DFT results

formula & space group & system & theory & result \\
\hline
Zn3Ta2O8 & C2/c & Ge substituting for Zn (site 1 of 2), 1 in 6 & HSE & energy of substitution 2.22 eV \\
intermetallic Ti$_2$WRh & P4/mmm & - & GGA-PBEsol & volume per atom 14.9 Å^3/atom \\